{"formula": "a-HfO2 with 6.7 F/nm²", "case": "reaction MoO2Cl2 → MoO2Cl* + Cl* at a full inhibitor layer of butanethiol (bound by BuSH + F* → C4H9S* + HF; 4.2 per nm²), 10 Pa gas pressure, 1.19 nm² cell", "xc": "transition-state theory on r2SCAN+rVV10", "remark": "not checked against measurements; from a constrained structure, not a true saddle; one patch of a glass that a learned potential made; other bonds change too; the product can fall back, so it assumes a further step that takes 1 s; the slab has a lower form; with estimated vibrations", "log10 of the net turnover frequency in s⁻¹ at 250 °C, neglecting competing reactions": -11.4, "log10 of the net turnover frequency in s⁻¹ at 400 °C, neglecting competing reactions": -11.8, "log10 of the net turnover frequency in s⁻¹ at 550 °C, neglecting competing reactions": -12.0}
{"formula": "bare Cu(111) slab", "case": "reaction [C8H17O3P]H* + HfCp(NMe2)3 → [C8H17O3P]Hf(C5H5)(NMe2)2* + HNMe2 (HfCp(NMe2)3 = (cyclopentadienyl)tris(dimethylamido)hafnium) at a full inhibitor layer of octylphosphonic acid (bound by OctPO3H2 → PC8H18O3* + ½ H2; 5.4 per nm²), 10 Pa gas pressure, 1.48 nm² cell", "xc": "transition-state theory on optB88-vdW//r2SCAN+rVV10", "remark": "not checked against measurements; from a constrained structure, not a true saddle; the final products' energy is unknown; with estimated vibrations", "log10 of the net turnover frequency in s⁻¹ at 150 °C, neglecting competing reactions": -127.0, "log10 of the net turnover frequency in s⁻¹ at 250 °C, neglecting competing reactions": -103.2, "log10 of the net turnover frequency in s⁻¹ at 350 °C, neglecting competing reactions": -87.0}
{"formula": "bare TiN(100) slab", "case": "reaction [C5H7N2]* + Mo(CO)6 → [C5H7N2]Mo(CO)5* + CO at a full inhibitor layer of 1,3-dimethylimidazol-2-ylidene (bound by IMe → C5H7N2* + ½ H2; 3.4 per nm²), supercell area of 1.78 nm²", "xc": "r2SCAN+rVV10", "remark": "not checked against measurements; from a constrained structure, not a true saddle; its electronic state is in doubt; the adsorbed precursor is ionized, so this holds only at about one per cell", "transition-state energy relative to the adsorbed state [eV]": 3.35}
{"formula": "bare Ru(0001) slab", "case": "HfCl4 adsorbed on a full inhibitor layer of CF3C2H4SH (bound by CF3C2H4SH → C3H4SF3* + ½ H2; 5.7 per nm²), less one molecule per cell,, 10 Pa gas pressure, 1.57 nm² cell", "xc": "transition-state theory on optB88-vdW//r2SCAN+rVV10", "remark": "not checked against measurements; the reference layer relaxed to a lower form; with estimated vibrations", "base-10 logarithm of the equilibrium fractional coverage of the intact adsorbate at 250 °C, without reactions": -8.7}
{"formula": "α-cristobalite SiO2(101) with 4.9 Si-H per nm²", "case": "reaction Si-H* + Hf(MeCp)2Me(OMe) → Si-OMe* + HfH(MeCp)2Me (Hf(MeCp)2Me(OMe) = methoxo(methyl)bis(methylcyclopentadienyl)hafnium), 1.63 nm² cell", "xc": "HSE06-D3(BJ)//r2SCAN+rVV10", "remark": "not checked against measurements", "reaction energy to the adsorbed products, relative to the separated reactants [eV]": -0.50, "ΔE, separated reactants → separated products [eV]": 0.21, "energy of desorption of the volatile product [eV]": 0.71}
{"formula": "amorphous Si3N4 with 4.3 NH2 and 4.3 NH per nm²", "case": "reaction N-H* + Ru(EtCp)2 → N-Ru(EtCp)* + EtCpH (Ru(EtCp)2 = bis(ethylcyclopentadienyl)ruthenium) at a full inhibitor layer of 1,2-ethanedithiol (bound by ethanedithiol + NH2* → C2H5S2* + NH3; 3.4 per nm²), 1.16 nm² cell", "xc": "HSE06-D3(BJ)//r2SCAN+rVV10", "remark": "not checked against measurements; its edge-sharing tetrahedra may be unusually reactive; one patch of a glass that a learned potential made; the reference layer relaxed to a lower form; the slab has a lower form", "reaction energy to the adsorbed products, relative to the separated reactants [eV]": 2.20}
{"formula": "disordered RuO2 layer on Ru(0001), with 3.8 OH per nm² (a model of ruthenium's native oxide)", "case": "HfCl4 adsorbed on a full inhibitor layer of 3-hexyne (bound by hexyne → C6H10*; 0.6 per nm²), 1.57 nm² cell", "xc": "transition-state theory on optB88-vdW//r2SCAN+rVV10", "remark": "not checked against measurements; its electronic state is in doubt; one patch of a glass that a learned potential made; with estimated vibrations", "Arrhenius activation energy for molecular desorption (250 °C) [eV]": 2.30, "log10[k_des,mol (s⁻¹)] at 150 °C": -8.7, "log10[k_des,mol (s⁻¹)] at 250 °C": -3.4, "log10[k_des,mol (s⁻¹)] at 350 °C": 0.1}
{"formula": "bare W(110)", "case": "reaction [C5H4N]* + Ru(tmm)(CO)3 → [C5H4N]Ru(tmm)(CO)2* + CO (Ru(tmm)(CO)3 = tricarbonyl(trimethylenemethane)ruthenium) at a full inhibitor layer of pyridine (bound by pyridine → C5H4N* + ½ H2; 4.7 per nm²), less one molecule per cell,, 1.48 nm² cell, gas at 10 Pa", "xc": "transition-state theory on optB88-vdW//r2SCAN+rVV10", "remark": "not checked against measurements; a structure isn't fully relaxed; an upper limit; from a constrained structure, not a true saddle; the true top may be higher; with estimated vibrations", "log10 of the surface reaction rate constant relative to the adsorbed state, k in s⁻¹, T = 250 °C": -0.4}
{"formula": "amorphous MoO3 with 4.1 OH per nm² (a model of molybdenum's native oxide)", "case": "bis(ethylcyclopentadienyl)ruthenium adsorbed on a full inhibitor layer of acetic acid (bound by AcOH + OH* → C2H3O2* + H2O; 4.1 per nm²), less one molecule per cell,, 1.46 nm² cell", "xc": "transition-state theory on rev-vdW-DF2//r2SCAN+rVV10", "remark": "not checked against measurements; a structure isn't fully relaxed; one patch of a glass that a learned potential made; the reference layer relaxed to a lower form; with estimated vibrations", "Arrhenius activation energy for molecular desorption (250 °C) [eV]": 0.55, "log10[k_des,mol (s⁻¹)] at 150 °C": 11.7, "log10[k_des,mol (s⁻¹)] at 250 °C": 13.0}
{"formula": "bare Mo(110)", "case": "reaction C4H9S* + H2 → BuSH + H* at a full inhibitor layer of butanethiol (bound by BuSH → C4H9S* + ½ H2; 5.9 per nm²), 1.54 nm² cell", "xc": "optB88-vdW//r2SCAN+rVV10", "remark": "r2SCAN+rVV10 missed its lab check on layers' densities and losses", "ΔE, separated reactants → separated products [eV]": 2.00}